Crystal  Symmetry  System  Theory  Result
monoclinic MoReSe4  Cm  -  PBE+D3(BJ)  formation energy -0.40 eV/atom
trigonal Si2CGe  P3m1  -  DFT-PBE  lattice constant a 3.486 Å; lattice constant c 11.80 Å
monoclinic ordered Zr0.5Ti0.5Si2  P2/c  (001) surface, 8.5 Å film  DFT (r2SCAN)  density of states within about 0.2 eV of the Fermi level 0.498 states/eV per atom
trigonal Ge2SbGaTeSe4  P3m1  -  rVV10  volume 25.9 Å³/atom